First-principles data

Crystal & Space group & System & Functional & Result & measured \\
\hline
Mn2(BO3)(CO3) & P-1 & - & r2SCAN & net magnetic moment μ 0.00 μB per atom & - \\
SrV8O20 & P2 & - & r2SCAN+U & maximum local magnetic moment 0.62 μB; μ_0M_s 0.00 T; magnetic energy difference ΔE = E_other − EFM (lowest-energy other order) -10 meV per magnetic atom & - \\
RbLuO2 & P63/mmc & - & PBE & ρ 7.28 g/cc; energy relative to the most stable decomposition products -64 meV/atom; cohesive energy 5.45 eV/atom & RbLuO2 (R-3m): density 7.6 g/cm³ \\
Ba4CaS5 & R-3m & - & G0W0 with the Bethe-Salpeter equation (from r2SCAN) & lowest zero-momentum exciton energy EX (G0W0/BSE) 3.72 eV; calculated exciton binding energy Eb accounted for in the optical band gap 0.34 eV & - \\
Lu7Cr5O18 & P21/c & compare: mixture & RPBE & RPBE band gap 1.58 eV & - \\
BeGeF4 & P-1 & - & r2SCAN+rVV10 & net magnetic moment μ 0.00 μB per atom & - \\
NaNiInF6 & P321 & - & r2SCAN+U & ρ 4.38 g/cc; energy relative to the most stable decomposition products 14 meV/atom & - \\
CrReO4F2 & P1 & - & r2SCAN+U & bulk modulus B0 42 GPa & - \\
Ge2Sb2Te5 & P3m1 & - & r2SCAN+rVV10 & cell volume per atom 30.2 A^3/atom & - \\
La2CdGa2 & P4/mbm & - & r2SCAN & cell volume per atom 26.3 A^3/atom & - \\
VOClF & Ima2 & - & r2SCAN+U & formation energy -2.22 eV/atom & - \\
Rb5NaI4 & I4/m & - & r2SCAN+rVV10 & ρ 3.05 g/cc; cohesive energy 2.40 eV/atom & - \\